DFT results

B2GP-PLYP-D3(BJ)//ωB97X-D3(BJ) gives the gas-phase dissociation nPrOH → CH3CH2CH2O + H (parent molecule: 1-propanol) (remark: not checked against measurements) a bond dissociation energy at 0 K of 4.32 eV. r²SCAN-D4//ωB97X-D3(BJ) gives the gas-phase dissociation Zn(SMe) → Zn + SMe (remark: not checked against measurements) a bond dissociation energy at 0 K of 1.11 eV. B2GP-PLYP-D3(BJ)//ωB97X-D3(BJ) gives the unimolecular decomposition of BH(OH)(g) to B(OH)(g) and H(g) (remark: not checked against measurements) a bond dissociation energy at 0 K of 2.39 eV. ωB97M-V//ωB97X-D3(BJ) gives the unimolecular decomposition of PFBr₂(g) to PBr₂(g) and F(g) (remark: not checked against measurements) a bond dissociation energy at 0 K of 4.95 eV. PBE0-D3(BJ)//ωB97X-D3(BJ) predicts that the gas-phase dissociation (CH2SiH3)2 → SiH3CH2CH2 + SiH3 (parent molecule: 1,4-disilabutane) (remark: not checked against measurements) has a bond dissociation energy at 0 K of 3.35 eV. B2GP-PLYP-D3(BJ)//ωB97X-D3(BJ) predicts that the unimolecular decomposition of ZrOF(g) to ZrO(g) and F(g) (remark: not checked against measurements; a ground state's spin is unsure) has a bond dissociation energy at 0 K of 6.31 eV. PBE0-D3(BJ)//ωB97X-D3(BJ) predicts that cleavage of the IrI–CO bond in gas-phase IrI(CO) (remark: not checked against measurements; a ground state's spin is unsure) has a bond dissociation energy at 0 K of 2.66 eV. B2GP-PLYP-D3(BJ)//ωB97X-D3(BJ) predicts that the gas-phase dissociation OsBr4 → OsBr3 + Br (remark: not checked against measurements; a ground state's spin is unsure) has a bond dissociation energy at 0 K of 2.82 eV. r²SCAN-D4//ωB97X-D3(BJ) predicts that the unimolecular decomposition of SiF₃Br(g) to SiF₂Br(g) and F(g) (remark: not checked against measurements) has a bond dissociation energy at 0 K of 6.65 eV. PBE0-D3(BJ)//ωB97X-D3(BJ) predicts that the gas-phase dissociation GeF(OH)2 → Ge(OH)2 + F (remark: not checked against measurements) has a bond dissociation energy at 0 K of 3.11 eV. PBE0-D3(BJ)//ωB97X-D3(BJ) predicts that the gas-phase dissociation CuF(dmap) → CuF + dmap (dmap: 1-dimethylamino-2-propoxo) (remark: not checked against measurements) has a bond dissociation energy at 0 K of 3.40 eV. r²SCAN-D4//ωB97X-D3(BJ) predicts that the unimolecular decomposition of SiH₂ClI(g) to SiH₂Cl(g) and I(g) (remark: not checked against measurements) has a bond dissociation energy at 0 K of 3.07 eV. B2GP-PLYP-D3(BJ)//ωB97X-D3(BJ) predicts that the gas-phase dissociation AsHEt → AsEt + H (remark: not checked against measurements) has a bond dissociation energy at 0 K of 2.83 eV. r²SCAN-D4//ωB97X-D3(BJ) gives the gas-phase dissociation Ga(MeCp)Me → Ga(MeCp) + CH3 (remark: not checked against measurements) a bond dissociation energy at 0 K of 0.30 eV. PBE0-D3(BJ)//ωB97X-D3(BJ) predicts that the gas-phase dissociation SnEtCl3 → SnCl3 + C2H5 (remark: not checked against measurements) has a bond dissociation energy at 0 K of 2.65 eV. r²SCAN-D4//ωB97X-D3(BJ) gives the reaction CH₂=CF(g) → CH₂C(g) + F(g) (parent molecule: 1-fluorovinyl radical) (remark: not checked against measurements) a bond dissociation energy at 0 K of 4.30 eV.